## GaAlN2 (P3m1)
DFT-PBEsol results
theoretical smallest direct gap: 2.729 eV